r2SCAN+rVV10 shifted to the HSE06 gap predicts that LiTl3Cl6 (P2_1/c, no. 14) has a refractive index along the b axis at 589 nm of 2.12, a refractive index n at 24° from [100] (λ = 589 nm) of 2.12 and a n at 589 nm along the indicatrix axis 10° from the crystallographic c axis of 2.13.